Calculations on the reaction N-H* + Mo(PhEt)2 → N-Mo(PhEt)(PhEt·H)* (Mo(PhEt)2 = bis(ethylbenzene)molybdenum) on β-Si3N4(0001) with 6.0 OH and 6.0 NH per nm² (1.50 nm² cell) with r2SCAN+rVV10 (remark: a structure isn't fully relaxed; the path runs on past a lower product; the slab has a lower form) yield a length of the new H-C bond in the product of 1.17 Å and a length of the new Mo-N bond in the product of 2.37 Å.